Simulation summary

| Compound | Space group | Case | Method | Remark | Result |
|---|---|---|---|---|---|
| V2Cu5Pd | P-4m2 | - | r2SCAN | - | density of states within about 0.2 eV of the Fermi level 1.009 states/eV per atom |
| AuCu2Li | I-4m2 | +0.8% biaxial strain in the (110) plane | LAK | - | density of states within about 0.2 eV of the Fermi level 0.251 states/eV per atom; mean Fermi velocity 10.35 10⁵ m/s |
| tetragonal Pt2BaAs | I-42d | - | OFR2 | - | density of states within about 0.2 eV of the Fermi level 0.296 states/eV per atom |
| trigonal LaIn3As2 | P-3m1 | using the Li3LaAs2 cell parameters | LDA | - | density of states within about 0.2 eV of the Fermi level 0.546 states/eV per atom |
| trigonal MoNbCN | P3m1 | - | r²SCAN+rVV10 | - | density of states within about 0.2 eV of the Fermi level 0.376 states/eV per atom |
| tetragonal BiCu2AgSe4 | I-42m | - | PBEsol+D3(BJ) | - | density of states within about 0.2 eV of the Fermi level 0.598 states/eV per atom |
| TaAg8 | I4/mmm | - | LDA | - | density of states within about 0.2 eV of the Fermi level 0.618 states/eV per atom |
| monoclinic SnGe4C | Cm | ε = -1.5% along [001], all other strain components zero | MS0 | - | density of states within about 0.2 eV of the Fermi level 0.089 states/eV per atom |
| rhombohedral Ag4LaLi3 | R-3m | - | PBEsol | - | density of states within about 0.2 eV of the Fermi level 0.437 states/eV per atom |
| hexagonal Sn3Rh2RuU3 | P-6 | under biaxial strain of +0.5% in the (0001) plane | PBEsol+SOC | - | density of states within about 0.2 eV of the Fermi level 1.687 states/eV per atom; largest spin moment on one atom 1.559 μB; largest orbital moment on one atom, in size 2.232 μB |
| hexagonal Ni2ZrSi | P6_3/mmc | - | vdW-DF-cx | doubtful: the differences between the cells may be largely numerical noise or rounding | density of states within about 0.2 eV of the Fermi level 0.707 states/eV per atom |
| cubic PtRuP | F-43m | - | LAK | - | density of states within about 0.2 eV of the Fermi level 0.321 states/eV per atom; mean Fermi velocity 9.066 10⁵ m/s |
| monoclinic OsZr2Si2 | C2/m | - | r²SCAN+rVV10 | - | density of states within about 0.2 eV of the Fermi level 0.385 states/eV per atom |
| trigonal Pt7Co2 | P-31m | using the Rh2Pt7 cell parameters | PBEsol | - | density of states within about 0.2 eV of the Fermi level 1.210 states/eV per atom; spin polarisation near the Fermi level -38.14 %; largest spin moment on one atom 2.095 μB |
| tetragonal W5Ta4Hf | P4/mmm | +1.2% shear deformation between [100] and [001] | WC | - | density of states within about 0.2 eV of the Fermi level 0.894 states/eV per atom |
| orthorhombic SnTl3Ag2Zr2 | Fmmm | - | PBEsol | - | density of states within about 0.2 eV of the Fermi level 0.405 states/eV per atom; shear modulus (Hill average) 41.44 GPa; Young's modulus (Hill average) 108.7 GPa; Poisson's ratio (Hill average) 0.312; longitudinal speed of sound in a polycrystal 3.682 km/s; transverse speed of sound in a polycrystal 1.926 km/s |